Calculated properties

Cu3Si5P8 (space group Pmm2)
functional: r2SCAN meta-GGA
mass per unit volume: 3.38 g/cm3
energy above the convex hull of competing phases: 12 meV/atom
cohesive energy of the solid: 4.14 eV per atom
density of states at the Fermi level: 0.14 per eV per atom

CaPtSi (space group P-6m2, No. 187)
functional: DFT (PBEsol)
mass per unit volume: 7.10 g/cm3
density of states at the Fermi level: 0.63 per eV per atom

Tm2PdSi3 (space group P6/mmm, No. 191)
functional: r2SCAN meta-GGA
mass per unit volume: 7.82 g/cm3
energy above the convex hull of competing phases: -55 meV/atom
density of states at the Fermi level: 0.32 per eV per atom

K2VMo5S6 (space group Pm)
functional: r2SCAN+rVV10
mass per unit volume: 4.65 g/cm3
cohesive energy of the solid: 4.89 eV per atom
density of states at the Fermi level: 0.20 per eV per atom

BaTi3S6 (space group R-3, No. 148)
functional: DFT-LDA
mass per unit volume: 3.56 g/cm3
density of states at the Fermi level: 0.50 per eV per atom

BiI2Cl (space group Imm2, No. 44)
functional: r2SCAN meta-GGA
mass per unit volume: 4.96 g/cm3
energy above the convex hull of competing phases: 30 meV/atom
cohesive energy of the solid: 2.23 eV per atom

SrPtP2 (space group Cmcm, No. 63)
functional: r2SCAN meta-GGA
mass per unit volume: 6.75 g/cm3
energy above the convex hull of competing phases: 70 meV/atom
cohesive energy of the solid: 4.58 eV per atom
density of states at the Fermi level: 0.03 per eV per atom

Pr3Al5O12 garnet
functional: r2SCAN meta-GGA
mass per unit volume: 5.33 g/cm3
energy above the convex hull of competing phases: 49 meV/atom